Simulation summary

## amorphous InGaZnO$_{4}$ generated with a cooling rate of 3 K/ps, O atom (neighbours Ga at 1.88 Å (which has 4 O), Ga at 1.92 Å (3 O), Zn at 1.98 Å (4 O), Zn at 2.19 Å (4 O); 2.12 Å from the defect) at an O vacancy (charge 0; the missing O was bonded to 1 In, 1 Ga and 1 Zn; nearest metals Ga at 1.5 Å, Zn at 1.8 Å, In at 1.8 Å, In at 3.4 Å and Zn at 3.4 Å)
LAK with a full core hole on r²SCAN geometries results
remark: such values missed their lab check; a learned potential made the glass
chemical shift of the O K absorption edge onset vs. the same atom with the defect absent: -0.63 eV
E$_{centroid}$(with defect) − E$_{centroid}$(without defect) for the same atom's O K-edge absorption: -0.40 eV